Simulation summary

ThP$_2$ in P2$_1$/m, (001)-oriented surface
functional: r²SCAN+rVV10
work function φ: 5.23 eV

Ca$_3$La$_8$N$_9$H$_2$ in C2/m, (201)-oriented surface
functional: r²SCAN+rVV10
work function φ: 2.18 eV

CsCl-type OsSi, (211)-oriented surface
functional: DFT-r2SCAN
work function φ: 4.77 eV

LuYPd$_2$ in Fm$\bar{3}$m, (110)-oriented surface
functional: DFT-r2SCAN
work function φ: 3.31 eV

Zr$_2$ReOs in Fm$\bar{3}$m, (110)-oriented surface
functional: DFT-r2SCAN
work function φ: 4.32 eV

BaMg$_2$Si$_2$ in I4/mmm, (103)-oriented surface
functional: DFT-PBE
work function φ: 3.26 eV

BaPtSi3 in I4mm, (100) surface
functional: DFT-r2SCAN
work function φ: 3.55 eV

Li$_2$Ba$_2$Ge$_3$ in Cmcm, (111)-oriented surface
functional: DFT-PBE
work function φ: 2.65 eV

Ti$_5$SbTe$_2$ in I4/mcm, (111)-oriented surface
functional: DFT-r2SCAN
work function φ: 3.93 eV

B2 YCu, (111)-oriented surface
functional: DFT-PBE
work function φ: 2.97 eV

As in Pm$\bar{3}$m, (100)-oriented surface
functional: DFT-r2SCAN
work function φ: 4.33 eV
expt.: As (R-3m): work function = 3.75 eV (flagged relatively uncertain, photoemission)

La2Si in I4/mcm, (101) surface
functional: DFT-PBE
work function φ: 2.55 eV

HfAu$_2$ in I4/mmm, (110)-oriented surface
functional: r²SCAN+rVV10
work function φ: 4.56 eV

BaGe in Cmcm, (010)-oriented surface
functional: DFT-PBE
work function φ: 1.77 eV

Ba$_2$Pt in Pnnm, (101)-oriented surface
functional: DFT-PBE
work function φ: 2.30 eV

La$_4$In in I4/m, (100)-oriented surface
functional: r²SCAN+rVV10
work function φ: 2.68 eV

Pd$_6$P in I4/mmm, (112)-oriented surface
functional: DFT-r2SCAN
work function φ: 5.02 eV

ZrNbGe in Pnma, (103)-oriented surface
functional: DFT-r2SCAN
work function φ: 4.01 eV

Lu$_2$Ru$_2$Al in Immm, (001)-oriented surface
functional: DFT-r2SCAN
work function φ: 2.53 eV

TlHf$_3$S$_6$ in P$\bar{6}$2m, (0001)-oriented surface, terminated at a different atomic plane
functional: DFT-r2SCAN
work function φ: 2.56 eV

Mo$_5$SiSb$_2$ in I4/mcm, (211)-oriented surface
functional: DFT-r2SCAN
work function φ: 4.27 eV

Hf2ReCu in Fm-3m, (331) surface
functional: r²SCAN+rVV10
work function φ: 4.06 eV

CuZnS$_2$ in P$\bar{4}$m2, (118)-oriented surface
functional: DFT-r2SCAN
work function φ: 5.93 eV

KNi$_2$Si$_2$ in I4/mmm, (001)-oriented surface, spin polarisation off
functional: DFT-PBE
work function φ: 1.65 eV

LaPtH in Cmcm, (130)-oriented surface
functional: r²SCAN+rVV10
work function φ: 3.17 eV

Ba$_2$Ir in I4/mcm, (100)-oriented surface
functional: DFT-PBE
work function φ: 2.31 eV

MgOs in P4/nmm, (001) surface
functional: DFT-PBE
work function φ: 3.49 eV

LaNi$_2$Ge$_2$ in I4/mmm, (103)-oriented surface, spin polarisation off
functional: r²SCAN+rVV10
work function φ: 3.89 eV

SrSc$_4$Si$_4$ in Pmmn, (001)-oriented surface
functional: DFT-r2SCAN
work function φ: 2.46 eV

Hf$_2$GaSb$_3$ in P$\bar{4}$m2, (111)-oriented surface
functional: DFT-r2SCAN
work function φ: 4.44 eV

RbTa2AsS2 in P63/mmc, (0001) surface
functional: r²SCAN+rVV10
work function φ: 2.39 eV

B2 IrAl in Pm-3m, (110) surface
functional: DFT-PBE
work function φ: 5.02 eV